First-principles data

GGA-PBEsol gives Nb2CrMn3Ir6 in C2/m (remark: doubtful) a density of 15.70 g cm⁻³, an average nearest-neighbour interatomic distance of 2.629 Å, an a-axis lattice constant of 9.227 Å, a cell length b of 5.423 Å, a cell parameter along the c axis of 6.580 Å and a cell angle beta (conventional cell) of 91.43 degrees.
LDA gives Ru2Al3 in I4/mmm (+1.5% [100] uniaxial strain, lateral dimensions fixed) a computed band gap E_g of 0.00 eV.
GGA-PBEsol gives RuW3Ni2Ag2Al8 in Fmmm (keeping the RuW3Ni2Cu2Al8 lattice) a bulk modulus B_0 of 205 GPa.
optB88-vdW predicts that Zr4VN5 in R-3m has a density of states N(E) averaged over approximately E_F ± 0.2 eV of 0.477 states/eV per atom.